Simulation summary

Compound; Symmetry; Functional; Remark; Formation energy [eV per atom]
rhombohedral Ag₄LaLi₃; R3̄m; PET-OMAD-S (machine-learned potential); -; -0.1
tetragonal Cu₂GeAs₂; I4̄2d; OFR2; doubtful: it includes the strain energy of another functional's geometry; 0.1
Sr2PdLi; P4/mmm; PET-MAD-S 1.6 (machine-learned potential); -; -0.3
tetragonal NiCo₄RhPt₂; P4/mmm; r2SCAN meta-GGA; -; -0.1
orthorhombic hafnium triselenide; Cmcm; PET-OMAD-S (machine-learned potential); doubtful: it includes the strain energy of another functional's geometry; -1.0
tetragonal Ni₆TiGe; P4/mmm; r2SCAN+rVV10; -; -0.4
tetragonal Bi₂SnMg; I4̄2d; DFT (PBEsol); -; 0.0
tetragonal ZnPt₆Mn; P4/mmm; DFT (PBEsol); -; -0.3